First-principles data

Crystal & Space group & Case & Theory & Remark & Result & measured \\
\hline
YNiHgSn₂ & #119 & - & PBEsol & - & energy of formation -0.23 eV/atom & - \\
W₂ZnSi₃ & #99 & - & PET-OMat-S (machine-learned potential) & - & shear modulus (Hill average) 96.44 GPa; Young's modulus (Hill average) 245.5 GPa; elastic constant C11 251.4 GPa; elastic constant C12 187.0 GPa; elastic constant C13 110.2 GPa; elastic constant C33 305.4 GPa & - \\
HfRuNiSi₂ & #119 & - & HSE06 & - & bulk modulus 206 GPa & - \\
IrNi & #59 & - & HSE06 & - & calculated band gap 0.00 eV & - \\
YNaOS & #166 & - & GAM & - & volume 18.6 Å³/atom & - \\
LuAu₄Sn & #191 & - & PET-OMat-S (machine-learned potential) & - & bulk modulus 88 GPa & - \\
hexagonal diamond Si & P63/mmc & -3% biaxial strain in the (10-10) plane & HSE06 & doubtful: the step to a band edge, which was taken from another method's bands, may not hold here & calculated smallest direct gap 1.225 eV & unstrained Si (phase not stated): smallest direct gap 3.4 eV (4.2 K, at Γ point) \\
ScCoPdIn & #216 & - & optB88-vdW & - & density of states within about 0.2 eV of the Fermi level 0.533 states/eV per atom; mean Fermi velocity 4.222 10⁵ m/s; spin polarisation near the Fermi level 2.25 %; largest spin moment on one atom 0.949 μB & - \\